{"compound": "Sc4InN5", "space_group": "R-3m", "system": "+1.5% biaxial strain in the (0001) plane, other dimensions held", "method": "DFT-PBEsol", "average nearest-neighbour interatomic distance [Å]": 2.267, "shortest N–neighbor distance in the first coordination shell [Å]": 2.245, "distance from nitrogen to the furthest atom in its first coordination sphere [Å]": 2.324}
{"compound": "Y2Se2Te", "system": "2D slab", "method": "DFT (LDA)", "average nearest-neighbour interatomic distance [Å]": 2.840, "height difference Δz between the highest and lowest atoms [Å]": 6.589, "lattice parameter along the a axis [Å]": 4.102, "average of the 6 shortest interatomic distances from the Y site [Å]": 2.889}
{"compound": "KLaSn2O6", "space_group": "Amm2", "system": "+2% biaxial strain in the (010) plane, other dimensions held", "method": "DFT-PBE", "average nearest-neighbour interatomic distance [Å]": 2.224, "shortest K–neighbor distance in the first coordination shell [Å]": 2.897, "distance from potassium to the furthest atom in its first coordination sphere [Å]": 3.191}
{"compound": "W3MoSi8", "space_group": "C2/m", "system": "+1.5% uniaxial strain along [010], other dimensions held", "method": "DFT-PBEsol", "average nearest-neighbour interatomic distance [Å]": 2.593, "shortest Si–neighbor distance in the first coordination shell [Å]": 2.577, "distance from silicon to the furthest atom in its first coordination sphere [Å]": 2.642}
{"compound": "Nd2CuO4", "space_group": "I4/mmm", "system": "on the lattice of Gd2CuO4", "method": "DFT (LDA)", "average nearest-neighbour interatomic distance [Å]": 2.115, "average of the 4 shortest interatomic distances from the Nd site [Å]": 2.269}
{"compound": "Li2Cr3TeO8", "space_group": "R-3m", "system": "+2.25% biaxial strain in the (10-10) plane, other dimensions held", "method": "DFT-PBEsol", "average nearest-neighbour interatomic distance [Å]": 2.004, "shortest O–neighbor distance in the first coordination shell [Å]": 1.983, "distance from oxygen to the furthest atom in its first coordination sphere [Å]": 2.243}
{"compound": "AlSiGeTaO8", "space_group": "I-4m2", "system": "+1% biaxial strain in the (001) plane, other dimensions held", "method": "DFT-r2SCAN", "average nearest-neighbour interatomic distance [Å]": 1.737, "shortest Ge–neighbor distance in the first coordination shell [Å]": 1.764, "distance from germanium to the furthest atom in its first coordination sphere [Å]": 1.764}
{"compound": "hexagonal BN", "system": "+2.4% biaxial strain in the (0001) plane, other dimensions held", "method": "rVV10", "average nearest-neighbour interatomic distance [Å]": 1.489, "shortest B–neighbor distance in the first coordination shell [Å]": 1.489, "distance from boron to the furthest atom in its first coordination sphere [Å]": 1.489}
{"compound": "ordered In0.8Al0.2Sb", "space_group": "Imm2", "system": "on the lattice of Ga4AlSb5", "method": "DFT-PBE", "average nearest-neighbour interatomic distance [Å]": 2.663, "average of the 4 shortest interatomic distances from the In site [Å]": 2.724}
{"compound": "PtSTe", "space_group": "P-6m2", "system": "on the lattice of WSTe", "method": "PBE+D3(BJ)", "average nearest-neighbour interatomic distance [Å]": 2.599, "average of the 6 shortest interatomic distances from the Pt site [Å]": 2.599}
{"compound": "SrTaTe3", "space_group": "P63/mmc", "system": "on the lattice of BaTaTe3", "method": "DFT-PBEsol", "average nearest-neighbour interatomic distance [Å]": 2.984, "average of the 12 shortest interatomic distances from the Sr site [Å]": 3.761}
{"compound": "PbGeS2Se2", "system": "2D slab", "method": "DFT-PBE", "average nearest-neighbour interatomic distance [Å]": 2.560, "height difference Δz between the highest and lowest atoms [Å]": 3.369, "lattice parameter along the a axis [Å]": 3.600, "lattice constant b [Å]": 6.666, "average of the 6 shortest interatomic distances from the Pb site [Å]": 2.803}
{"compound": "PbSi3Ge4", "space_group": "P3m1", "system": "-4.5% biaxial strain in the (0001) plane, other dimensions held", "method": "DFT-PBEsol", "average nearest-neighbour interatomic distance [Å]": 2.376, "shortest Ge–neighbor distance in the first coordination shell [Å]": 2.334, "distance from germanium to the furthest atom in its first coordination sphere [Å]": 2.661}
{"compound": "Ba2NdSbO6", "space_group": "R-3", "system": "-3.6% uniaxial strain along [0001], other dimensions held", "method": "DFT-PBEsol", "remark": "doubtful: the cells may be in different spin or electronic states, so their differences needn't come from the stated change", "average nearest-neighbour interatomic distance [Å]": 2.189, "shortest Ba–neighbor distance in the first coordination shell [Å]": 2.763, "distance from barium to the furthest atom in its first coordination sphere [Å]": 3.296}
{"compound": "NbRuCo", "space_group": "Imma", "system": "+2% biaxial strain in the (100) plane, other dimensions held", "method": "DFT-PBEsol", "average nearest-neighbour interatomic distance [Å]": 2.571, "shortest Co–neighbor distance in the first coordination shell [Å]": 2.395, "distance from cobalt to the furthest atom in its first coordination sphere [Å]": 2.478}
{"compound": "NbGe2Sb", "space_group": "R3m", "system": "on the lattice of VGe2Sb", "method": "DFT-r2SCAN", "average nearest-neighbour interatomic distance [Å]": 2.626, "average of the 7 shortest interatomic distances from the Nb site [Å]": 2.749}
{"compound": "BaPbHf2O6", "space_group": "P4/mmm", "system": "+6.75% shear strain between [110] and [001]", "method": "DFT-PBEsol", "average nearest-neighbour interatomic distance [Å]": 2.217, "shortest Hf–neighbor distance in the first coordination shell [Å]": 2.049, "distance from hafnium to the furthest atom in its first coordination sphere [Å]": 2.079}
{"compound": "CdI2", "system": "2D slab", "method": "DFT-PBE", "average nearest-neighbour interatomic distance [Å]": 3.032, "height difference Δz between the highest and lowest atoms [Å]": 3.439, "lattice parameter along the a axis [Å]": 4.325, "average of the 6 shortest interatomic distances from the Cd site [Å]": 3.032}
{"compound": "Re3S4Se2", "system": "2D slab", "method": "DFT-PBEsol", "average nearest-neighbour interatomic distance [Å]": 2.396, "height difference Δz between the highest and lowest atoms [Å]": 3.446, "lattice parameter along the a axis [Å]": 3.096, "lattice constant b [Å]": 16.88, "average of the 6 shortest interatomic distances from the Re site [Å]": 2.438}
{"compound": "ordered In0.5Ga0.25Al0.25As", "space_group": "Pmm2", "system": "on the lattice of In2GaAlSb4", "method": "DFT-PBEsol", "average nearest-neighbour interatomic distance [Å]": 2.707, "average of the 4 shortest interatomic distances from the As site [Å]": 2.741}
{"compound": "MoS2", "system": "2D slab", "method": "DFT (LDA)", "average nearest-neighbour interatomic distance [Å]": 2.381, "height difference Δz between the highest and lowest atoms [Å]": 3.111, "lattice parameter along the a axis [Å]": 3.123, "average of the 6 shortest interatomic distances from the Mo site [Å]": 2.381}
{"compound": "ordered ZnS0.2Se0.4Te0.4", "space_group": "Imm2", "system": "-2.4% uniaxial strain along [100], other dimensions held", "method": "DFT-r2SCAN", "average nearest-neighbour interatomic distance [Å]": 2.453, "shortest Te–neighbor distance in the first coordination shell [Å]": 2.581, "distance from tellurium to the furthest atom in its first coordination sphere [Å]": 2.591}
{"compound": "Ga4NSb3", "space_group": "P-4m2", "system": "on the lattice of In4NSb3", "method": "DFT-PBEsol", "average nearest-neighbour interatomic distance [Å]": 2.604, "d_avg (Ga site to first-shell neighbours) [Å]": 2.627}
{"compound": "TlBiS2", "space_group": "R-3m", "system": "+1.5% biaxial strain in the (0001) plane, other dimensions held", "method": "DFT-PBE", "average nearest-neighbour interatomic distance [Å]": 2.981, "shortest Tl–neighbor distance in the first coordination shell [Å]": 3.264, "distance from thallium to the furthest atom in its first coordination sphere [Å]": 3.264}